Computed values

Compound & Symmetry & System & Theory & Heat of formation [eV/atom] \\
\hline
Y4Mo4O11 & Pbam & - & DFT (r2SCAN) & -2.96 \\
Ra4Ti3O10 & Fmm2 & - & DFT (r2SCAN) & -3.24 \\
Ta2Ru & #139 & - & DFT (r2SCAN) & -0.34 \\
Co3Pd4 & #12 & - & DFT (r2SCAN) & 0.04 \\
anti-Ruddlesden-Popper Sr4P2O & - & - & r2SCAN+rVV10 & -1.81 \\
MnAsSe4 & #12 & - & r2SCAN+rVV10 & -0.35 \\
NbSi & Immm & - & DFT (r2SCAN) & -0.53 \\
FePd13 & #12 & - & DFT (r2SCAN) & 0.03 \\
Nd3TiSb5 & #193 & - & DFT (r2SCAN) & -1.06 \\
Ti3Ge & #63 & no spin & r2SCAN+rVV10 & -0.47 \\
NbF4 & #139 & - & r2SCAN+rVV10 & -3.27 \\
Ti5VC3 & #12 & - & DFT (r2SCAN) & -0.69 \\